DFT results

According to PBEsol, the tetragonal polymorph of Hf₀.₅Zr₀.₅O₂ (P42/nmc) with 12.5% of its cation sites taken by Y and 6.25% by Mo (stress-free, one quasi-random Hf13Zr13Y4Mo2O64 cell) (remark: the same calculation in r2SCAN+rVV10 missed its lab check; the tetragonal cell is distorted, and is tetragonal only on average) has a ΔE relative to the polar Pca2_1 phase of -12.2 meV per formula unit.
According to r²SCAN+rVV10, the etch step *La + *OH + HF(g) → *La-F + H2O(g) (HF turning OH into H2O) on hydroxylated hexagonal La2O3(0001), with 10.0 OH per nm² (1.20 nm² cell) (remark: the saddle covers only a later part of the step; the surface has many forms, and lower ones may exist; the surface is metastable, as it has a lower form; charges from the smooth valence density) has a transition-state Bader charge q of the reacting oxygen atom of -1.37 e, a transition-state Bader charge q of the reacting fluorine atom of -0.83 e and a transition-state Bader charge q of the reacting hydrogen atom of 0.68 e.